Calculated properties

Q: What does HSE06 give for an Au substitutional on Ti in antiferrodistortive SrTiO3 (charge -2, spin 1/2, about C1 symmetry, nucleus: Au with 6 O at 2.09 to 2.33 Å, part of the defect and with the most spin) (remark: transition-metal guests' couplings missed their lab check; this charge is never the stable one; some of the distortion may be the host's own; the orbital term is left out, and may be large)?
A: The principal ¹⁹⁷Au hyperfine value (smallest in size) is -150 MHz, the principal ¹⁹⁷Au hyperfine value (middle in size) is -151 MHz, the principal ¹⁹⁷Au hyperfine value (largest in size) is -229 MHz and the core-polarization part of the isotropic ¹⁹⁷Au hyperfine coupling is -102 MHz.